DFT results

r2SCAN+rVV10 run on amorphous Ge14As8Te78 (remark: a learned potential made the glass) finished: density = 5.441 g/cm³, Young's modulus = 18.0 GPa, mean coordination = 2.49, mean bond length = 2.722 Å, formation energy = 0.0938 eV/atom
r2SCAN+rVV10 run on a-Ge21As42Te37 (remark: a learned potential made the glass) finished: density = 5.161 g/cm³, Young's modulus = 24.9 GPa, mean coordination = 2.85, mean bond length = 2.567 Å, formation energy = 0.0769 eV/atom
r2SCAN+rVV10 run on amorphous La60Hf40 oxynitride with 39% N (remark: a learned potential made the glass) finished: density = 7.358 g/cm³, Young's modulus = 86.9 GPa, mean coordination of the cations = 5.77, mean bond length = 2.350 Å, formation energy = -2.85 eV/atom
r2SCAN+rVV10 run on a-(In2O3)0.621(Ga2O3)0.103(SnO2)0.155(ZnO)0.121 (remark: a learned potential made the glass) finished: density = 6.557 g/cm³, Young's modulus = 108 GPa, mean coordination of the cations = 5.37, mean bond length = 2.111 Å, formation energy = -1.79 eV/atom
r²SCAN run on Zr57Cu43 metallic glass (remark: a learned potential made the glass) finished: density = 7.221 g/cm³, mean coordination = 12.1, mean bond length = 2.954 Å, formation energy = -0.0295 eV/atom
r2SCAN+rVV10 run on a-(HfO2)0.53(SiO2)0.4(ZrO2)0.07 (remark: a learned potential made the glass) finished: density = 6.309 g/cm³, Young's modulus = 118 GPa, mean coordination of the cations = 5.38, mean bond length = 1.963 Å, formation energy = -3.38 eV/atom
r2SCAN+rVV10 run on a-(Al2O3)0.505(Ta2O5)0.234(La2O3)0.131(SiO2)0.131 (remark: a learned potential made the glass) finished: density = 5.053 g/cm³, Young's modulus = 109 GPa, mean coordination of the cations = 5.13, mean bond length = 1.983 Å, formation energy = -3.24 eV/atom
r2SCAN+rVV10 run on amorphous Hf54Ti35La11 oxide (remark: a learned potential made the glass) finished: density = 7.163 g/cm³, Young's modulus = 122 GPa, mean coordination of the cations = 6.25, mean bond length = 2.112 Å, formation energy = -3.60 eV/atom
r2SCAN+rVV10 run on amorphous Ge44As24Se32 (remark: a learned potential made the glass) finished: density = 4.851 g/cm³, Young's modulus = 38.5 GPa, mean coordination = 3.14, mean bond length = 2.463 Å, formation energy = -0.0348 eV/atom
r2SCAN+rVV10 run on a-(SiO2)0.758(Al2O3)0.149(Y2O3)0.093 (remark: a learned potential made the glass) finished: density = 2.901 g/cm³, Young's modulus = 78.1 GPa, mean coordination of the cations = 4.43, mean bond length = 1.818 Å, formation energy = -3.13 eV/atom
r2SCAN+rVV10 run on a-(In2O3)0.481(SnO2)0.473(Ga2O3)0.046 (remark: a learned potential made the glass) finished: density = 6.767 g/cm³, Young's modulus = 119 GPa, mean coordination of the cations = 5.69, mean bond length = 2.118 Å, formation energy = -1.80 eV/atom
a learned potential run on a-(SiO2)0.561(Y2O3)0.281(Ta2O5)0.158 finished: density = 4.809 g/cm³, number density = 72.72 atoms/nm³, mean coordination of the cations = 5.421
r2SCAN+rVV10 run on a-Sn15Ge21Te53S11 (remark: a learned potential made the glass) finished: density = 5.405 g/cm³, Young's modulus = 24.6 GPa, mean coordination = 2.82, mean bond length = 2.732 Å, formation energy = -0.0635 eV/atom
r²SCAN run on Co87B13 metallic glass (remark: a learned potential made the glass) finished: density = 8.586 g/cm³, mean coordination = 12.4, mean bond length = 2.438 Å, formation energy = 0.0663 eV/atom
r2SCAN+rVV10 run on amorphous Hf52Ta27Al21 oxide (remark: a learned potential made the glass) finished: density = 7.985 g/cm³, Young's modulus = 132 GPa, mean coordination of the cations = 5.87, mean bond length = 2.023 Å, formation energy = -3.41 eV/atom
r2SCAN+rVV10 run on amorphous Al35Sn31In20Ga14 oxide (remark: a learned potential made the glass) finished: density = 5.365 g/cm³, Young's modulus = 126 GPa, mean coordination of the cations = 5.18, mean bond length = 1.974 Å, formation energy = -2.26 eV/atom